BaPtAs2 in Cm was studied in r²SCAN+rVV10, where its cell volume per atom equals 25.9 Å3/atom.
Within r2SCAN meta-GGA, CaScPt2Ga in I-4m2 is found to have a Sc 3d orbital occupancy per atom of 1.8, an occupied Sc 3d band centre relative to EF of -2.78 eV, a Pt 5d orbital occupancy per atom of 9.1, an occupied Pt 5d band centre relative to EF of -3.65 eV, a Ga 4s orbital occupancy per atom of 1.3 and an occupied Ga 4s band centre relative to EF of -6.76 eV.
InTaO4 in Cmmm was studied in r2SCAN meta-GGA, where its energy above the hull (EAH) equals 52 meV/atom, its cohesive energy per atom equals 6.20 eV/atom, its D_calc equals 8.06 g/cm^3 and its DFT+SOC formation energy equals -2.576 eV/atom.
Within r²SCAN+rVV10, RhS2Br12 in R-3m is found to have a worst-axis ρ0λ of 88.2 ×10⁻¹⁶ Ω m².
C18H13N3 in P-1 was studied in r²SCAN+rVV10 shifted to the HSE06 gap, where its lowest photon energy with direct absorption coefficient α_dir ≥ 1 μm⁻¹ equals 2.82 eV, its theoretical optical absorption onset relative to Eg equals 0.02 eV, its lowest photon energy with direct absorption coefficient α_dir ≥ 10 μm⁻¹ equals 2.87 eV, its α_dir(589 nm) equals 0.00 per μm and its theoretical maximum power conversion efficiency of a 0.5 μm thick solar cell from direct absorption equals 5.7 %.
Within r2SCAN meta-GGA, HfTiCN in R3m is found to have an E_form of -1.49 eV/atom.
Within r²SCAN+U, SrLaMnTiO6 in P1 is found to have an E_form of -3.21 eV/atom.
Ba2Mg7F18 in P-1 was studied in r2SCAN meta-GGA, where its mean Bader effective charge QB of Ba equals 1.76 e, its mean Bader effective charge QB of Mg equals 1.79 e and its mean Bader effective charge QB of F equals -0.89 e.